First-principles data

Sn-doped AlN (P63mc, 2.78% of Al sites substituted, 1.3×10²¹ cm⁻³), regularly spaced neutral dopants, constrained to the pristine r2SCAN cell, no SO coupling / HSE06 on r²SCAN geometries (remark: not checked against measurements) / calculated mean energy of the majority-spin Sn s level in the gap (above the valence band edge): 3.95 eV / calculated bottom of the majority-spin Sn s level in the gap (above the valence band edge): 3.80 eV / calculated top of the majority-spin Sn s level in the gap (above the valence band edge): 4.00 eV / filling of the majority-spin Sn s level in the gap: 100 % / share on Sn of the majority-spin Sn s level in the gap: 33 %